Computed values

H interstitial in low-density amorphous InGaZnO4 (5.24 g/cm³) (Fermi energy at E_C, chemical potential set by ½H2) was studied in HISS (remark: a learned potential made the glass; the activation energy is too high, to judge by measurements), where its σ(E_f,min + E_m,LR) over samples, q = +1 equals 0.18 eV.